Simulation summary

| crystal | space group | case | method | result | experimental value |
|---|---|---|---|---|---|
| 1T-NiTe2 | P-3m1 | - | DFT-r2SCAN | density ρ 7.43 g cm⁻³; atomisation energy per atom 3.29 eV per atom; D(EF) 0.51 per eV per atom | density 7.575 g/cm³ (hexagonal, 300 K) |
| tetragonal ZrNi2P2 | #139 | - | DFT-r2SCAN | magnetization M 0.00 μB per atom | - |
| HfO2: polar orthorhombic HfO2 with 5 H added, in charge state +1, structure 3bba65 | - | - | DFT-r2SCAN | E − E_start -0.69 eV | - |
| Pt/Pd(111) with an interlayer of Ir and −1.3% strain on the slab | - | - | RPBE with the computational hydrogen electrode | overpotential η of oxygen reduction 0.579 V; overpotential for the hydrogen evolution reaction 0.12 V | - |
| matlockite-type BaIF | P4/nmm | - | rev-vdW-DF2 | magnetization M 0.00 μB per atom | - |
| (20-21)-oriented hexagonal HfIrSn surface | #189 | - | DFT-r2SCAN | surface energy γ 1.52 J m⁻² | - |
| RhB | Cmcm | (111) surface | DFT-r2SCAN | surface energy γ 1.77 J m⁻² | - |
| rhombohedral CoNi4Ga5 | #166 | - | DFT-r2SCAN | density ρ 8.95 g cm⁻³; decomposition energy ΔEd (compound minus competing phases) 51 meV per atom; atomisation energy per atom 4.08 eV per atom; D(EF) 0.36 per eV per atom | - |
| lucabindiite (KAs4O6Cl) | - | - | G0W0 with the Bethe-Salpeter equation (from r2SCAN) | theoretical optical gap E_opt from G_0W_0 plus the Bethe-Salpeter equation 5.03 eV; G0W0-BSE energy of the first direct exciton 5.09 eV; theoretical exciton binding energy included in the optical gap 0.64 eV | - |
| silicon (001) surface after addition of 1 Ge, 4 O and 1 H and removal of 1 Si (geometry 237750) | - | - | Our DFT code (PBEsol) | E − E_start -5.25 eV | - |
| surface of HO–Si(NH)–S–Si–OH dimers | - | - | VASP (PBE, initial state) | O 1s BE shift 0.23 eV; Si 2p core-level shift of the left atom 0.68 eV; Si 2p binding energy shift of the right atom 0.85 eV | - |
| rhombohedral Nd4Ti3O12 | #148 | - | DFT-r2SCAN | density ρ 6.69 g cm⁻³; decomposition energy ΔEd (compound minus competing phases) 15 meV per atom | - |
| KRu2P2 | I4/mmm | - | r2SCAN+rVV10 | magnetization M 0.00 μB per atom | - |
| +1.5% strained surface of H3CO–Si–O–Si(NH)–OH dimers | - | - | Quantum ESPRESSO (PBE, equivalent core) | O 1s BE shift 0.16 eV; Si 2p core-level shift of the left atom 1.78 eV; Si 2p binding energy shift of the right atom 1.86 eV | - |
| surface with HS–Si(O)–S–Si–H dimers | - | - | DFT-PBE | strain plus steric repulsion energy 0.96 eV per dimer; ionisation energy 4.91 eV | - |
| monoclinic barium calcium carbonate | #11 | - | DD-r2SCANH with spin-orbit coupling | DD-r2SCANH minimum direct gap minus fundamental gap 0.13 eV | - |